DFT results

- infinite-layer SrCuO2 in P4/mmm: vdW-DF3-opt1 density of states within about 0.4 eV of the Fermi energy 0.200 states/eV per atom
- Ta5Ru3 in No. 123, Hf_Ta defect (site 3 of 3), 1 in 20: r2SCAN+SOC density of states within about 0.4 eV of the Fermi energy 0.842 states/eV per atom
- niobium(II) sulfide (NbS) in No. 156, Sn_Nb defect, 1 in 18: DFT (r2SCAN) density of states within about 0.4 eV of the Fermi energy 0.603 states/eV per atom
- MnAu12Ag3 in P4/mmm, In substituting for Ag (site 1 of 2), 1 in 6: SCAN+rVV10 density of states within about 0.4 eV of the Fermi energy 0.292 states/eV per atom, spin polarisation of the electronic states near the Fermi level -5.30 %, total magnetization of the cell 9.226 μB, largest single-site spin moment (m_max) 4.278 μB
- copper(II) aluminate (CuAl2O4) in No. 141, C_Al defect, 1 in 8: v2-sregTM (remark: doubtful: the run may have ended in a false, metastable or unconverged electronic or spin state) density of states within about 0.4 eV of the Fermi energy 0.260 states/eV per atom, spin polarisation of the electronic states near the Fermi level -53.32 %, total magnetization of the cell 2.321 μB, largest single-site spin moment (m_max) 0.618 μB
- Sc3Cu2Al7 in C2/m: OFR2 density of states within about 0.4 eV of the Fermi energy 0.407 states/eV per atom
- PtNi3 in No. 194, Li_Ni defect, 1 in 18: hybrid DFT (HSE06) (remark: doubtful: the cells may be in different spin or electronic states, so their differences needn't come from the stated change) density of states within about 0.4 eV of the Fermi energy 0.307 states/eV per atom, spin polarisation of the electronic states near the Fermi level -40.71 %, total magnetization of the cell 18.27 μB, largest single-site spin moment (m_max) 1.147 μB
- CaAlSi in No. 109, Sb_Si defect, 1 in 10: AM05 density of states within about 0.4 eV of the Fermi energy 0.342 states/eV per atom
- VTiTaC3 in No. 156, neutral O_i defect, 24-atom cell: r2SCAN+rVV10 density of states within about 0.4 eV of the Fermi energy 0.297 states/eV per atom
- SrLa3Zn2 in P4/mmm, Cu substituting for Zn, 1 in 8: DFT (PBEsol) density of states within about 0.4 eV of the Fermi energy 1.183 states/eV per atom, spin polarisation of the electronic states near the Fermi level 0.90 %, largest single-site spin moment (m_max) 0.041 μB
- Nb3WMo2 in No. 65, neutral V_Nb defect (next to 4 Nb and 4 W), 24-atom cell: DFT (r2SCAN) density of states within about 0.4 eV of the Fermi energy 0.756 states/eV per atom
- Ni5Al2Ge in No. 12, Ga_Ge defect, 1 in 4: hybrid DFT (HSE06) density of states within about 0.4 eV of the Fermi energy 0.344 states/eV per atom
- GaAl6P3As4 in No. 2, neutral V_As defect (next to 4 Al and 2 Ga), 28-atom cell: PBEsol+D3(BJ) density of states within about 0.4 eV of the Fermi energy 0.251 states/eV per atom
- CaRh2Si2 in No. 139: MS-B86bl density of states within about 0.4 eV of the Fermi energy 0.326 states/eV per atom
- Au2Zn2Al in No. 13, Ge_Al defect, 1 in 6: DFT (PBEsol) density of states within about 0.4 eV of the Fermi energy 0.290 states/eV per atom
- Ta3Mo5 in No. 229, Hf_Mo defect (next to 8 Mo), 1 in 20: hybrid DFT (HSE06) density of states within about 0.4 eV of the Fermi energy 0.552 states/eV per atom
- YScTe in No. 129, neutral V_Sc defect, 24-atom cell: DFT (PBEsol) density of states within about 0.4 eV of the Fermi energy 0.821 states/eV per atom
- Pt14BiSi20 in P1, far pair: r2SCAN+SOC density of states within about 0.4 eV of the Fermi energy 0.251 states/eV per atom
- NbMoAlC in No. 186: DFT (PBEsol) density of states within about 0.4 eV of the Fermi energy 0.454 states/eV per atom
- La3SnO in No. 166, N_O defect, 1 in 7: HSE03 density of states within about 0.4 eV of the Fermi energy 0.745 states/eV per atom
- TaMo3S7Te in No. 156: rVV10 density of states within about 0.4 eV of the Fermi energy 0.252 states/eV per atom
- Ti8Si2C3N3 in No. 164, Zr_Ti defect (next to 6 N), 4.17% Zr: DFT (LDA) density of states within about 0.4 eV of the Fermi energy 0.329 states/eV per atom
- Hf6MnZn5 in Immm: DFT (PBEsol) density of states within about 0.4 eV of the Fermi energy 0.485 states/eV per atom, G_VRH 55.69 GPa, VRH Young's modulus 146.7 GPa, Poisson's ratio (Voigt–Reuss–Hill average) 0.317, longitudinal sound velocity v_l (polycrystalline) 4.190 km/s, transverse wave speed c_T in a polycrystalline solid 2.167 km/s
- NbIr2Rh in P4/mmm: OFR2 density of states within about 0.4 eV of the Fermi energy 0.470 states/eV per atom